Calculated properties

DFT (PBEsol) gives Ca2MgO3 (space group P-3m1) (remark: without LO-TO splitting) an ω_max(Γ) of 557 cm^-1.

rVV10 gives Si2H2Cl4 (space group P2_1/c) (at a pressure of 2 GPa) (remark: without LO-TO splitting) an ω_max(Γ) of 2253 cm^-1.

hybrid DFT (HSE06) predicts that Y2TaNbPb2 (space group P-4m2) (remark: without LO-TO splitting) has an ω_max(Γ) of 206 cm^-1.

MACE-MPA-0 (machine-learned potential) gives Ca5Ga4Sn (space group P4/mmm) (remark: without LO-TO splitting) an ω_max(Γ) of 172 cm^-1.